Simulation summary

compound; symmetry; functional; remark; E − E(Cmce) [meV/atom]
Bi; Im-3m; PET-OMat-S (machine-learned potential); -; 105.5
bcc Ga; Im-3m; DFT-PBEsol; doubtful: it includes the strain energy of another functional's geometry; 33.22